Simulation summary

Crystal  Symmetry  Method  Bulk modulus [GPa]
Hg3In2GaTe3I3  P31m  MACE-MPA-0+D3(BJ) (machine-learned potential)  20